Simulation summary

Calculations on NH3 on Ni(111) with rev-vdW-DF2 (remark: this method missed its lab check) yield an adsorption energy ΔE_ads (exothermic negative) of -0.98 eV.
With r2SCAN+rVV10 in VASP, we obtain for GeH4 bound to hydroxylated bixbyite-phase Y2O3(111), areal density of bridging OH 3.1/nm² (molecularly adsorbed at 0.52 per nm²) (remark: not checked against measurements) an adsorbate binding energy Eb (more negative = stronger binding) of -0.42 eV.
Calculations on MoF5 on Si-terminated tetragonal MoSi2(112) with 9.7 preadsorbed F atoms per nm² (periodic surface cell of 1.24 square nanometres) with r2SCAN+rVV10//rev-vdW-DF2 (remark: the same calculation in rev-vdW-DF2 missed its lab check on clean surfaces; the surface itself rearranges; the layer rearranges into a higher form than its reference, and a lower one may exist; an adsorbed state may be short-lived; it may split as it lands; may include a further rebuilding of the surface) yield an adsorption energy ΔE_ads (exothermic negative) of -1.15 eV and an E_ads − E_ads(clean surface), positive if weaker of 2.26 eV.
With ωB97M-V//r2SCAN+rVV10, we obtain for adsorbed HfBr4 on the Si0.5Ge0.5(100)-2×1 surface with singly H-terminated dimers (one H per dimer atom) (molecularly adsorbed at 0.82 per nm²) (remark: not checked against measurements; one random arrangement of the alloy) an adsorbate binding energy Eb (more negative = stronger binding) of -0.65 eV.
With HSE06-D3//r2SCAN+rVV10, we obtain for SiH2Cl2 on clean MgO(100) (molecularly adsorbed at 0.71 per nm²) (remark: not checked against measurements; a bond of the surface opens) an adsorbate binding energy Eb (more negative = stronger binding) of -1.78 eV.
With rev-vdW-DF2, we obtain for BuNH2 adsorbed on TiN(111), with a full layer of NH in the places of the next N (molecularly adsorbed at 1.08 per nm²) (remark: not checked against measurements; an idealized termination) an adsorbate binding energy Eb (more negative = stronger binding) of -0.49 eV.
Calculations on MeOH adsorbed on amorphous Al2O3 with 7.2 OH per nm² (coverage 0.90 per nm², intact) with RPA+rSE@PBEsol//r2SCAN+rVV10 (remark: not checked against measurements; one small patch, and a learned potential made the glass; the surface is metastable, as it has a lower form) yield an adsorbate binding energy Eb (more negative = stronger binding) of -1.09 eV.
Calculations on SiHF3 on Ni/Si-terminated NiSi(111) with optB88-vdW//rev-vdW-DF2 (remark: the same calculation in rev-vdW-DF2 missed its lab check) yield an adsorption energy ΔE_ads (exothermic negative) of -0.31 eV and a formation energy referenced to gas-phase HF, SiH4 and H2 of -4.38 eV.
Calculations on Zn(N(CH3)2)(C2H5) adsorbed on W(110) with optB88-vdW//rev-vdW-DF2 (remark: the same calculation in rev-vdW-DF2 missed its lab check; some starts fell apart, so it may be short-lived) yield an adsorption energy ΔE_ads (exothermic negative) of -2.83 eV and a formation energy ΔEf with respect to solid zinc and gaseous CH4, NH3 and H2 of 1.59 eV.
With rev-vdW-DF2, we obtain for Ru(dmbd)(CO)3 adsorbed on Ru(0001) (dmbd: 2,3-dimethylbutadiene) (remark: this method missed its lab check; a ligand is bound by another atom than usual; some starts fell apart, so it may be short-lived) an adsorption energy ΔE_ads (exothermic negative) of -3.77 eV and a formation energy ΔEf with respect to solid ruthenium and gaseous CH4, H2O and H2 of 7.43 eV.
Calculations on SiCl4 adsorbed on hydroxylated monoclinic HfO2(001), with 7.6 bridging OH per nm² (coverage 0.95 per nm², intact) with ωB97M-V//r2SCAN+rVV10 (remark: not checked against measurements) yield an adsorbate binding energy Eb (more negative = stronger binding) of -1.84 eV.
Calculations on OH adsorbed on amorphous InGaZnO4 with 6.9 OH per nm² (coverage 0.86 per nm², intact) with HSE06-D3//r2SCAN+rVV10 (remark: not checked against measurements; one small patch, and a learned potential made the glass; the surface is metastable, as it has a lower form) yield an adsorbate binding energy Eb (more negative = stronger binding) of -1.00 eV.